We ran r2SCAN+rVV10 on an ilmenite-type TiMgO3(0001) slab (d_slab = 4.6 Å) and found that its ionisation energy is 5.19 eV.

We ran DFT-LDA on a rhombohedral GaScO3(11-20) slab in R-3 (d_slab = 10.4 Å) and found that its ionisation energy is 6.94 eV.

When the (110) surface of tiemannite (HgSe) (d_slab = 8.7 Å) is calculated with HSE, the ionisation energy is 5.81 eV. Experimentally, HgSe (F-43m) has an ionisation energy of 5.8 eV (photoelectric threshold).

When an isolated sheet of rhombohedral PbBrI in R3m (1-layer) is calculated with DFT-LDA (remark: doubtful), the ionisation energy is 6.57 eV.

When the (11-20) surface of GaAlNAs in R3m (7.1 Å film) is calculated with GGA-PBE, the ionisation energy is 4.84 eV.

When an isolated sheet of hexagonal WSeTe in P63mc (2-layer slab) is calculated with HSE03 (remark: doubtful: the step to a band edge, which was taken from another method's bands, may not hold here), the ionisation energy is 4.18 eV.

We ran HSE06@PBE on a rhombohedral InNaF4(11-20) slab in R-3m (d_slab = 7.8 Å) and found that its ionisation energy is 9.88 eV.

We ran PBE+D3 on an orthorhombic ordered Cs0.5Rb0.5O(100) slab in Imm2 (d_slab = 8.4 Å) and found that its ionisation energy is 1.88 eV.

When an orthorhombic SnPb2Se2Te(100) slab in Imm2 (d_slab = 8.7 Å) is calculated with GGA-PBE, the ionisation energy is 4.33 eV.

We ran GGA-PBEsol on a rhombohedral GaInAsSb(11-20) slab in R3m (d_slab = 6.5 Å) and found that its ionisation energy is 4.80 eV.

When the (100) surface of Na4MgTe2Cl2 in I4/mmm (5.9 Å film) is calculated with HSEsol, the ionisation energy is 5.29 eV.

We ran GGA-PBEsol on the (010) surface of NaLiSb2Se4 in Cm (8.6 Å film) and found that its ionisation energy is 4.91 eV.

We ran vdW-DF-C09 on an isolated sheet of monoclinic ordered Mg0.5Zn0.5I2 in P2/m (2-layer slab) and found that its ionisation energy is 6.21 eV.

We ran DFT-LDA on an isolated sheet of hexagonal BN in P-6m2 (4-layer slab) (remark: doubtful) and found that its ionisation energy is 6.26 eV.

We ran DFT-LDA on the (001) surface of galena (PbS) (d_slab = 12.0 Å) and found that its ionisation energy is 4.80 eV. Experiment gives PbS (Fm-3m) an ionisation energy of 5 eV (photoemission threshold).

When an isolated sheet of hexagonal SnSSe in P63mc (3-layer slab) is calculated with LDA+SOC (remark: doubtful), the ionisation energy is 6.40 eV.

When a monoclinic V2CaO6(110) slab in C2/m (d_slab = 6.8 Å) is calculated with GGA-PBE, the ionisation energy is 7.52 eV.

We ran DFT-LDA on an orthorhombic PbGeSSe(010) slab in Pmn21 (d_slab = 11.5 Å) and found that its ionisation energy is 3.86 eV.

When an isolated sheet of trigonal ordered In0.5Ga0.5S in P-3m1 (3-layer slab) is calculated with PBE+D3 (remark: doubtful), the ionisation energy is 6.12 eV.

When a diamond cubic Si(110) slab in Fd-3m (film thickness: 17.4 Å, termination: H) is calculated with r²SCAN, the ionisation energy is 4.80 eV.

We ran GGA-PBE on a tetragonal Bi3Ga2In(100) slab in I-4m2 (d_slab = 4.6 Å) and found that its ionisation energy is 4.33 eV.

When a θ-Al2O3(110) slab (d_slab = 8.6 Å) is calculated with r²SCAN, the ionisation energy is 6.75 eV.

We ran HSE06@PBE on an isolated sheet of Sn3SSe5 (remark: doubtful) and found that its ionisation energy is 6.66 eV.

When a zinc-blende AlP(110) slab in F-43m (d_slab = 5.8 Å) is calculated with GGA-PBE, the ionisation energy is 5.58 eV.

When an isolated sheet of orthorhombic MoWSSe3 in Pmn21 (2-layer slab) is calculated with HSE06@PBE (remark: doubtful), the ionisation energy is 4.92 eV.

We ran GGA-PBE on the (001) surface of HfTiO4 in P2/c (10.2 Å film) and found that its ionisation energy is 6.05 eV.

We ran HSE06@PBE on an orthorhombic Cd3Se2S(010) slab in Cmc21 (d_slab = 3.7 Å) and found that its ionisation energy is 6.26 eV.

When an isolated sheet of monoclinic ordered Cd0.5Zn0.5Cl2 in C2/m (1-layer) is calculated with PBEsol+D3(BJ), the ionisation energy is 7.90 eV.

When an α-quartz SiO2(0001) slab in P3121 (d_slab = 9.1 Å) is calculated with revTPSS, the ionisation energy is 8.40 eV. Measurements on SiO2 (amorphous) find an ionisation energy of 9.4 eV.

When a wolframite-type TaScO4(001) slab in P2/c (d_slab = 10.1 Å) is calculated with WC, the ionisation energy is 6.69 eV.

We ran DFT-LDA on an orthorhombic ordered In0.4Al0.6As(100) slab in Imm2 (d_slab = 4.1 Å) and found that its ionisation energy is 5.52 eV.

We ran WC on a tetragonal AlB2N3(100) slab in I-4m2 (d_slab = 6.8 Å) and found that its ionisation energy is 5.44 eV.